When the elementary step MoOI<sub>3</sub>* → MoOI<sub>2</sub>* + I* on O-covered Mo(110) with 8.0 preadsorbed O atoms per nm² (surface cell area 1.12 nm²) is calculated with rev-vdW-DF2 (remark: this method missed its lab check on clean surfaces' barriers; the barrier may be too high, as the path starts above the reactants' lowest state; the saddle has no imaginary mode on a rigid slab; the layer rearranges into a higher form than its reference, and a lower one may exist), the energy of the transition state less that on the clean surface, both relative to the gas is 2.64 eV.

We ran transition-state theory on ωB97M-V//r2SCAN+rVV10 on the reaction O-Si(nPr)Cl2* + H2O → O-SiCl2(OH)* + C3H8 (co-reactant's ligand exchange; following O-H* + Si(nPr)Cl3 → O-Si(nPr)Cl2* + HCl; the grafted Si is bonded to one O of the surface) on alpha-cristobalite SiO<sub>2</sub> (101) surface, single silanol coverage 4.9 /nm² (1.63 nm² surface cell) (remark: r2SCAN+rVV10 missed its lab check on barriers; a higher saddle may lie on the way) and found that its log10 of the rate constant of crossing the barrier in s⁻¹ (from the adsorbed state, 300 °C) is -8.3 and its log10 of the rate constant of crossing the barrier in s⁻¹ (from the adsorbed state, 400 °C) is -5.4.